According to RPBE-D3//r²SCAN+rVV10, phenol adsorbed on bare monoclinic ZrO2(-111) (molecular adsorbate, areal density 0.75 nm⁻²) (remark: at best metastable, as a reacted form is lower in r2SCAN+rVV10) has an adsorption energy E_ads (negative = exothermic) of -1.33 eV.

At the r2SCAN meta-GGA level, the Na-F pair (Na_Ca–F_i) in fluorite calcium difluoride (q = 0) (remark: such values missed their lab check, which had only other elements) shows a defect-induced change in the 1s binding energy of one fluorine atom 3.2 Å from the center of the defect (initial-state model, relative to the perfect crystal) of -0.37 eV, a defect-induced change in the 2p binding energy of one calcium atom 3.4 Å from the center of the defect (initial-state model, relative to the perfect crystal) of 0.19 eV, a Ca 2p binding-energy shift from the defect-free crystal in the initial-state approximation (average of 2 atoms 3.6 Å from the defect center) of 0.00 eV, a F 1s binding-energy shift from the defect-free crystal in the initial-state approximation (average of 2 atoms 3.8 Å from the defect center) of 0.12 eV, a defect-induced change in the 1s binding energy of one fluorine atom 4.0 Å from the center of the defect (initial-state model, relative to the perfect crystal) of 0.08 eV and a defect-induced change in the 1s binding energy of one fluorine atom 4.1 Å from the center of the defect (initial-state model, relative to the perfect crystal) of 0.57 eV.

At the HISS level, Hg substituting for Al (HgAl) in alpha-aluminium oxide (total magnetic moment 1 μB for q = -2 and 0 μB for q = -3) (remark: such values missed their lab check) shows an E_abs for electron photoemission to the conduction band from q = -3 (vertical) of 2.73 eV and a vertical photoluminescence energy for hole capture at charge -3 of 6.72 eV.

At the RPBE at r²SCAN's lattice level, H in an interstitial position (H_i) in rhombohedral perovskite lanthanum aluminum oxide (charge -1, Ci symmetry, local vibrational mode: the 2nd highest of 3) shows an ω_harm (80-site cell, 1 k-point) of 1097 cm^-1.

At the HSE06 on r²SCAN geometries level, heavily doped BP (F-43m) with 1.56% substitution of P by Ge ([Ge] = 6.7×10²⁰ cm⁻³) (periodic dopants in the neutral charge state, lattice vectors of the r2SCAN-relaxed undoped host, spin-orbit effects omitted) (remark: not checked against measurements) shows a Fermi level position below the valence band maximum of 0.218 eV and an E_CBM − E_F of 2.054 eV.

At the r2SCAN meta-GGA level, an In atom (bonded to 5 O; to 6 O without the defect; 3.68 Å from the defect) at an O vacancy with one H 2.2 Å away (charge -1; as H on metal; the missing O was bonded to 3 Ga; the metals nearest to the vacant site are Ga at 1.6 Å, Ga at 1.6 Å, Ga at 2.5 Å, Ga at 3.2 Å and Ga at 3.3 Å) in In-Ga-Zn oxide (amorphous, 1:3:2 metal atomic ratio) (remark: not checked against measurements; a learned potential made the glass; metals trap two of the electrons, and in HSE06 such forms are almost never as stable as charge +1; without the cell's charged background, about 0.2 eV higher per unit of positive charge; with the core hole its sign may differ) shows an In 1s binding energy shift in the initial-state approximation, relative to the In mean in the pristine film of 0.70 eV and an initial-state ΔBE(In 1s) vs. the same atom without the defect of 0.24 eV.

At the RPBE//r²SCAN+rVV10 level, the reaction Cd* + 2 F* + 2 SiBr4(g) → Cd vacancy + CdBr2(g) + 2 SiFBr3(g) at a top Cd atom (originally bonded to 7 F) on (111)-oriented CdF2 surface (A = 1.50 nm² per surface cell) (remark: r2SCAN+rVV10 missed its lab check on which materials etch) shows an overall reaction energy per atom removed of -0.50 eV.

At the rev-vdW-DF2 level, the band of the torsion of OH bonded to Si (mixed with the bend of OH bonded to Hf; one mode per cell) at the reacting site after the step O-Hf(C5H5)2Cl* + H2O → O-Hf(C5H5)2(OH)* + HCl (earlier: HfCp2Cl2 binds at O-H and loses Cl as HCl) on hydroxylated α-cristobalite SiO2(101) (single silanols, 4.9 OH/nm²) (A_cell = 1.6 nm²) (remark: not checked against measurements; the product may have lower forms) shows an infrared intensity I_⊥ (per cell, field perpendicular to the surface plane) of 0.1 km/mol.

According to transition-state theory on r²SCAN+rVV10, the etch step CF3I(g) → CF3 (on 1 Ge) + I (on 1 Ge) (CF3I breaking its C-I bond) on bare Ge(111), with adatoms and rest atoms (2×2) (1.66 nm² slab model) (remark: not checked against measurements) has a log10 of the elementary-step rate per free surface site in s⁻¹ from the gas at p = 1 Torr and T = 25 °C of -0.9, a log10 of the elementary-step rate per free surface site in s⁻¹ from the gas at p = 1 Torr and T = 250 °C of 0.1, a log10 of the elementary-step rate per free surface site in s⁻¹ from the gas at p = 1 Torr and T = 600 °C of 0.8, a log base 10 of the per-second reaction rate constant of the adsorbed species at 25 °C of 3.8, a log base 10 of the per-second reaction rate constant of the adsorbed species at 250 °C of 7.5 and a log base 10 of the per-second reaction rate constant of the adsorbed species at 600 °C of 9.5.

According to optB88-vdW//rev-vdW-DF2, Al(CH3CH(CH2)CH3)Cp adsorbed on Al-terminated NiAl(100) (remark: the same calculation in rev-vdW-DF2 missed its lab check; an adsorbate's ring lies on the surface, and has nearly left its metal; some starts fell apart, so it may be short-lived) has an energy of formation from Al(s), CH4(g) and H2(g) of 5.71 eV.

At the r2SCAN meta-GGA level, the Y-H pair (Y_La–H_i) in hexagonal lanthanum(III) oxide (No. 164) (charge -1, Cs symmetry, local vibrational mode: the 3rd highest of 4) shows a harmonic frequency ω of 754 cm^-1, an ω_harm (70-site cell, 1 k-point) of 754 cm^-1 and a harmonic wavenumber with deuterium substituted for the hydrogen atom of the defect of 597 cm^-1.

At the r²SCAN-D4//ωB97X-D3(BJ) level, gaseous SbCl3(OMe2) (name: trichloro(dimethyl ether)antimony) (remark: not checked against measurements) shows a vertical IE of 9.43 eV, an adiabatic ionization energy of 9.12 eV, a vertical EA of 0.22 eV, an adiabatic electron affinity (anion is a weakly bound complex of fragments) of 1.76 eV and a vertical detachment energy (VDE) of the anion as a loosely bound fragment complex of 3.55 eV.

According to PBEsol ΔSCF on r²SCAN geometries, a Ti atom (bonded to 2 O at 1.97 to 2.16 Å, 2 N at 1.99 to 2.05 Å and 1 F at 2.22 Å; bonded to the added F; in the electrode's outer plane that the polarization points towards) at F on O's site (1.1 Å outside the electrode's outer plane that the polarization points towards) in a stack of orthorhombic Hf0.5Zr0.5O2 between TiN(111) electrodes (remark: atoms' shifts narrowly missed their lab check; one small model of the interface; includes a wider rearrangement of the stack; atoms move off their sites; the stack's own moments are left out) has a Ti 2p3/2 XPS peak position in binding energy (E_F = 0, calibrated to one measured peak) of 455.11 eV, a Ti 2p binding energy shift with respect to the average peak position within the electrode without the defect of -0.46 eV, a ΔE_init(Ti 2p) relative to the mean binding energy inside the electrode of the defect-free cell of -0.41 eV and a ΔE_B(Ti 2p), final-state component, with zero at the mean line inside the electrode of the defect-free stack of -0.05 eV.

According to LAK on r²SCAN geometries, an In atom (bonded to 6 O; 3.09 Å from the defect) at interstitial H (charge +1; as a hydroxyl; nearest metals In at 2.6 Å, In at 2.6 Å, In at 2.6 Å, In at 2.8 Å and Zn at 2.8 Å) in amorphous indium-zinc oxide (5:1 In:Zn) (remark: such values missed their lab check, which had only other elements; a learned potential made the glass; includes a lasting rearrangement of the glass) has a ¹¹⁵In quadrupolar coupling constant C_Q of -150 MHz.

At the ωB97X-D3(BJ) level, the homogeneous gas-phase protolytic reaction between HfI4 and HBr producing HfBrI3 and HI shows a reacting Hf-I bond length in reactant 1 of 2.64 Å, a Mayer bond order of the first reactant's reacting hafnium–iodine bond of 1.26, a Hirshfeld charge of Hf in the first reactant of 0.39 e, a H–Br bond length (reacting bond, second reactant) of 1.42 Å and a Mayer bond order (MBO) of the reactive H–Br bond in the second reactant of 0.99.

According to r²SCAN+rVV10 on rescaled rev-vdW-DF2 geometries, C diffusion into the Al-terminated θ-CuAl2(001) surface (1.4 × 10¹⁴ C atoms/cm², migration from the most favorable site no deeper than 2.15 Å to the most favorable one 2.15–5 Å deep) (remark: not checked against measurements) has an overall activation energy (no ZPE) of 0.55 eV.